supported Sb cluster of 5 atoms on α-SiO2(101) (cristobalite) with 4.9 single SiOH/nm², most favorable stacked or standing-up configuration / r2SCAN+rVV10 / shortest Sb-Sb distance within the cluster: 2.80 Å / shortest distance to a surface H atom: 2.90 Å / net Bader charge on the cluster: 0.12 e / net Hirshfeld spin moment on the cluster: 0.9 μB / adhesion energy against the free cluster frozen in this shape (positive if bound): 0.68 eV